Computed values

Q: What does r2SCAN give for LiAuIn₄ [I4/mcm]?
A: The net moment is 0.00 μB per atom.